Calculated properties

r2SCAN predicts that Cr at the Hf position (Cr_{Hf}) in monoclinic HfO2 (P2_1/c) (total spin moment of 2 μB in the 0 charge state and 3 μB in the -1 charge state) (remark: such energies were too low in their lab check) has a vertical emission energy for radiative electron capture at charge state 0 of 2.35 eV and a vertical electron photoionization energy of the defect in charge state -1 of 4.33 eV.
ωB97M-V//ωB97X-D3(BJ) predicts that loss of O⁺ from gas-phase CrOCl3⁺ leaving neutral CrCl3 (remark: not checked against measurements; unsure, as CCSD(T) disagrees; the double hybrid and the other functionals disagree) has a dissociation energy D_0 of 6.99 eV.
scalar-relativistic ωB97M-V gives an isolated pair of neutral Ag and W atoms (lowest electronic state found, relative to the separate atoms) (remark: not checked against measurements; lacks spin-orbit coupling, which matters here) a pair interaction energy at an interatomic distance of 1.1 Å of 156.3 eV, a pair interaction energy at an interatomic distance of 1.2 Å of 99.29 eV, a pair interaction energy at an interatomic distance of 1.3 Å of 63.72 eV, a pair interaction energy at an interatomic distance of 1.4 Å of 41.30 eV, a pair interaction energy at an interatomic distance of 1.5 Å of 26.70 eV and a pair interaction energy at an interatomic distance of 1.6 Å of 17.14 eV.
PBE0-D3(BJ)//ωB97X-D3(BJ) gives the gas-phase dissociative electron attachment e⁻ + Hf(NHMe)(OMe)3 → Hf(OMe)3⁻ + NHMe (remark: not checked against measurements) a 0 K thermochemical limit for the reaction of 3.72 eV.
HSE06-D3(BJ)//r2SCAN+rVV10 gives the reaction Hf(NMe2)4 → Hf(NMe2)3* + NMe2* (Hf(NMe2)4 = tetrakis(dimethylamido)hafnium) on amorphous InGaZnO4 with 6.9 OH/nm² (surface cell area 1.16 nm²) (remark: not checked against measurements; one patch of a glass that a learned potential made; the slab has a lower form) an energy of the adsorbed products relative to the separated reactants of -1.80 eV.
r2SCAN+rVV10 gives a stack of MoS2, WS2 and WS2 (bottom to top) in AbA BcB CaC stacking (bottom-up stacking notation, uppercase anions, strained into a commensurate 1×1 cell) (remark: not checked against measurements) an interlayer electron transfer from layer 1 up to layer 2 of 0.67 ×10¹² cm⁻² and an interlayer electron transfer from layer 2 up to layer 3 of 1.70 ×10¹² cm⁻².
HSE06 on r2SCAN geometries predicts that diamond-structure Ge (Fd-3m) in which As replaces 1.85% of the atoms (N_As = 8.1×10²⁰ cm⁻³) (periodic dopants in the neutral charge state, undoped r2SCAN lattice vectors, spin-orbit effects omitted, bottom of the conduction band taken at L) (remark: not checked against measurements) has a number of conduction-band electrons per donor of 1.
r2SCAN gives an O atom (bonded to 1 In and 3 Zn; 3.30 Å from the defect) at an O vacancy holding one H (charge +1; as H on metal; the missing O was bonded to 1 In, 1 Ga and 1 Zn; nearest metals In at 1.8 Å, Zn at 2.5 Å, Ga at 2.6 Å, In at 3.2 Å and Zn at 3.4 Å) in amorphous multicomponent oxide with In, Ga and Zn cations in a mole ratio of 1:1:4 (remark: not checked against measurements; a learned potential made the glass; without the cell's charged background, about 0.2 eV higher per unit of positive charge; with the core hole its sign may differ) an initial-state ΔBE(O 1s) vs. the O mean in the defect-free film of 0.49 eV and an initial-state O 1s core-level shift (CLS) from the same atom's binding energy in the pristine structure of 0.17 eV.
ωB97M-V//ωB97X-D3(BJ) gives gas-phase elimination of atomic chlorine from RuFCl2⁺ yielding RuFCl⁺ (remark: not checked against measurements; a ground state's spin is unsure) a dissociation energy D_0 of 2.43 eV.
harmonic free energies on r2SCAN+rVV10//rev-vdW-DF2 gives the Br* adlayer on a tetragonal MoSi2(110) slab (Mo/Si termination) (supercell area of 1.25 nm²) (remark: not checked against measurements; rough, and ignores reactions; a lower bound, as no denser layer was counted) a thermodynamic equilibrium coverage (T = 200 °C, p = 10 Pa Br2) of 8.8 per nm², a thermodynamic equilibrium coverage (T = 300 °C, p = 10 Pa Br2) of 8.8 per nm² and a thermodynamic equilibrium coverage (T = 400 °C, p = 10 Pa Br2) of 7.2 per nm².
ωB97M-V/SMD//B3LYP-D4 gives the aqueous cleavage of the Ge-O bond of Ge(OH)3-OH by H2O2 (keeping its O-O bond) (3 further explicit waters, etchant at 1 mol/L, associative path) (remark: this method missed its lab check; the change with temperature is unreliable) a ΔG‡(80 °C, largest rise from reactants or any earlier minimum) of 78.2 kJ/mol and a log10(k_Eyring/s⁻¹) per bond at 80 °C with 1 mol/L etchant of 1.3.
r2SCAN gives P at the Σ5 [001] symmetric tilt grain boundary with (210) boundary plane in fcc Rh (solute in interstitial positions, 6.19 per nm² of boundary area) a shortest P–Rh interatomic distance of 2.30 angstrom, a Bader-analysis charge state of the phosphorus solute (negative = electrons gained) of 0.04 e and a grain boundary expansion relative to the clean boundary, measured along the boundary normal of 0.46 angstrom.
DD-PBE0 gives amorphous indium gallium oxide (2:1 In:Ga) with one O replaced by N (O site, originally CN = 4 with r(O–In) = 2.08, 2.14, 2.15, 2.40 Å) (remark: a learned potential made the glass; not checked against measurements, and a related check on crystals missed; a single hole may be bound too weakly; one site in one model) a U_eff of 0.62 eV.
PBEsol ΔSCF on r2SCAN+rVV10 geometries predicts that an O atom (in C5H7O2; bonded to C, and to Al of the surface; O-C 1.37 Å, O-surface Al 1.75 Å) of reacted acetylacetone (enol) (split into C5H7O2 (on Al and N) and H (on N)) on bare AlN(10-10) (coverage 1.08 per nm²) (remark: not checked against measurements; other products may be lower) has a ΔEB(O 1s) vs. C-bound O in Hacac(g) of -1.27 eV.
HSE06 on r2SCAN geometries predicts that an O atom (neighbours Zn at 1.97 Å (which has 4 O), Zn at 2.06 Å (4 O), In at 2.16 Å (6 O), In at 2.26 Å (6 O); 3.02 Å from the defect) at an O vacancy (charge +1; the missing O was bonded to 2 In and 2 Zn; nearest metals Zn at 1.7 Å, In at 2.3 Å, In at 2.8 Å, Zn at 3.1 Å and Ga at 3.1 Å) in amorphous multicomponent oxide with In, Ga and Zn cations in a mole ratio of 1:1:2 (remark: not checked against measurements; a learned potential made the glass; it may ionize in a larger cell; this form is never the stable one in HSE06) has an oxygen-17 isotropic hyperfine coupling (HFC) of -78.4 MHz, a ¹⁷O hyperfine coupling Axx (smallest-magnitude principal value) of -69.1 MHz, a principal ¹⁷O hyperfine coupling constant of intermediate magnitude of -69.4 MHz and a principal ¹⁷O hyperfine coupling constant of largest magnitude of -96.6 MHz.
r2SCAN gives a pair made of interstitial F and S at the O position (F_{i}–S_{O}) in α-quartz SiO2 (charge -1, atom: F with 1 Si at 1.68 Å, part of the defect) a ground-state Bader charge of F of -0.88 e.
r2SCAN predicts that interstitial H (H_{i}) in IrSi (Pnma) (preferred site before zero-point correction, H with 2 Ir and 2 Si as neighbors) has a minimum H-Ir distance of 1.77 angstrom, a minimum H-Si distance of 1.82 angstrom and a distance from H to the nearest ideal Ir lattice site of 1.63 angstrom.
harmonic transition-state theory on r2SCAN+rVV10//rev-vdW-DF2 gives the reaction SiH3OC(CH3)(CHC(CH3)(O))* → SiH2OC(CH3)(CHC(CH3)(O))* + H* on Sc/Si-terminated ScSi(010) (axes c < a < b) (remark: the same calculation in rev-vdW-DF2 missed its lab check on barriers; the program warned about an electronic state; a lower, chelated state may have been missed; it probably has a faster way to split) a base-10 logarithm of the forward reaction rate constant in s⁻¹ at 200 °C of 8.6, a base-10 logarithm of the forward reaction rate constant in s⁻¹ at 300 °C of 9.4 and a base-10 logarithm of the forward reaction rate constant in s⁻¹ at 400 °C of 10.1.
rev-vdW-DF2 gives the elementary step Pt(CH2CHCH2)* → Pt* + CH2CHCH2* on the Si termination of PtSi(011) (cell with b < a < c) (remark: this method puts whole depositions too far uphill) a ΔE of reaction with adsorbates at infinite separation of 0.33 eV.
PBEsol (partly with r2SCAN force constants) + T-matrix and Boltzmann transport predicts that interstitial As (As_{i}) in beta-Si3N4 (q = +2, S = 1/2, n_def = 1 × 10²⁰ cm⁻³, no scattering by free electrons or holes) (remark: the same calculation in r2SCAN missed its lab check on dopants that give free carriers; the defect's scattering is probably a little low; leaves out scattering by the defect's spin or reorientation; this method makes the pure crystal's conductivity far too high; rough, as an atom is too loosely held to be harmonic) has a ⟨τph-def⁻¹⟩ at 2 THz of 2.8 ns⁻¹, a ⟨τph-def⁻¹⟩ at 3 THz of 63 ns⁻¹, a ⟨τph-def⁻¹⟩ at 4 THz of 12 ns⁻¹, a ⟨τph-def⁻¹⟩ at 6 THz of 38 ns⁻¹, a ⟨τph-def⁻¹⟩ at 8 THz of 75 ns⁻¹ and a ⟨τph-def⁻¹⟩ at 12 THz of 65 ns⁻¹.
r2SCAN+rVV10 predicts that wurtzite Ga0.75Sc0.25N with 2.08% Lu on the cation sublattice (zero stress, single Ga35Sc12LuN48 SQS, homogeneous polarization switching via the nonpolar h-BN-like phase) has a mean distance moved by the anions relative to the cations of 1.209 angstrom and an effective charge of an anion over its travel of -3.00 e.
r2SCAN + Boltzmann transport gives Al2CuMg (Cmcm) (remark: this method missed its lab check) an a-axis phonon-limited resistivity at 295 K of 5.60 μΩ-cm, a b-axis phonon-limited resistivity at 295 K of 8.83 μΩ-cm, an electron-phonon resistivity at 295 K along [001] of 5.12 μΩ-cm and an average electrical resistivity over crystal directions at 295 K, phonon scattering only of 6.16 μΩ-cm.
r2SCAN predicts that Ni at the Si position (Ni_{Si}) in sinoite (Si2N2O) (minimum-energy configuration at every charge state) (remark: the spin is unsure; not checked against measurements) has a (0/-) charge transition level above the VBM of 0.83 eV, a pressure derivative of the (0/-1) level position above the valence-band maximum of 20 meV/GPa and a pressure coefficient of the (0/-1) transition level relative to the conduction band, as depth below the CBM of 46 meV/GPa.
rev-vdW-DF2 predicts that the reaction Ru(C6H6)(chd)* + O* → Ru(cyclo[CH2CHCHCHCHCH])(C6H6)* + OH* on Ru(0001) precovered with 7.5 O per nm² (1.59 nm² cell, chd: 1,3-cyclohexadiene) has a d(C–H) at the transition state for the bond being cleaved of 1.39 angstrom, a dTS(H-O), forming bond of 1.19 angstrom, a ν_imag of the transition state (magnitude, slab frozen) of 1205 cm^-1, a transition-state net Bader charge of the adsorbate of -0.06 e and a change in forward activation energy on including zero-point energy of -0.14 eV.
B3LYP-D4/C-PCM gives the Si–N bond-breaking reaction between H3PO4 and SiF3-N(SiH3)2 (silicon nitride in the cluster approximation) under aqueous conditions (microsolvated by 3 extra waters, 1 mol/L etchant, associative route) (remark: this method missed its lab check; ωB97M-V's Si-N barriers are far below those from measured etch rates) a Gibbs energy change at 25 °C on going from the structure at the foot of the ωB97M-V barrier to the one at its top of 37.0 kJ/mol.
PBEsol on r2SCAN+rVV10 geometries predicts that a shorted capacitor of polar (Pca21) HfO2 (001) between N-ended WN(0001) electrodes (8 cation planes thick, NiAs-type WN strained to fit the film, abrupt single-domain model, polarization counted from cubic fluorite) (remark: not checked against measurements; the electrode is strained by up to 6.7%; an electrode reconstructed) has an out-of-plane E-field in the film (negative if depolarizing) of 14.0 MV/cm.
r2SCAN predicts that Cu at the Co position (Cu_{Co}) in CoSi2 (Fm-3m) has a Bader charge on Cu of -0.86 e, a local magnetic moment on Cu of 0.0 μ_B, a V_rel of 3.2 Å3 and a minimum Cu-Si distance of 2.37 angstrom.
B2GP-PLYP-D3(BJ)//ωB97X-D3(BJ) predicts that the gas-phase dissociation SbCl2(NHMe) → SbCl(NHMe) + Cl (remark: not checked against measurements) has a bond dissociation energy D_0 of 3.47 eV.
PBEsol gives the layered Ruddlesden-Popper perovskite Ca3Ti2O7 ((001) film at -2% biaxial strain, space group Cmc21, the ideal Ruddlesden-Popper cell's axes a ≤ b) (remark: not checked against measurements) an a of 3.750 angstrom, a b of 3.750 angstrom, a cell parameter along the c axis of 19.654 angstrom, a volume per f.u. of 138.21 Å3 and an average inter-octahedral bond angle at the shared anions of 154.9 degrees.
HSE06 on r2SCAN geometries gives an O atom (bonded to 3 In; 3.98 Å from the defect) at interstitial H (charge -1; as H on metal; nearest metals Zn at 1.8 Å, In at 1.9 Å, Zn at 3.0 Å, Zn at 3.1 Å and In at 3.2 Å) in amorphous In-Ga-Zn oxide (In:Ga:Zn = 4:2:3) (remark: such values missed their lab check; a learned potential made the glass; usually not the lowest form at this charge) a ¹⁷O C_Q of 5.37 MHz.
PBE0-D3(BJ) gives the gas-phase reaction TaF(OH)4 → Ta(OH)4 + F a bond dissociation enthalpy at 298 K of 585.0 kJ/mol and a reaction entropy change at 298 K, 1 bar of 157 J/(mol K).
transition-state theory on rev-vdW-DF2//r2SCAN+rVV10 predicts that the etch step CF4(g) → CF3 (on 1 Ni) + F (on 1 Si) (CF4 breaking its C-F bond) on bare NiSi(010), in the setting Pnma, whose b is the shortest axis (1.13 nm² cell) (remark: not checked against measurements; the surface is metastable, as it has a lower form) has a log10 of the gas-surface reaction rate per open site in s⁻¹ at 1 Torr and 25 °C, gas phase as the initial state of -13.7, a log10 of the gas-surface reaction rate per open site in s⁻¹ at 1 Torr and 250 °C, gas phase as the initial state of -6.5, a log10 of the gas-surface reaction rate per open site in s⁻¹ at 1 Torr and 600 °C, gas phase as the initial state of -2.4 and a lg(k/s⁻¹) at 25 °C, reactant already adsorbed of -5.5.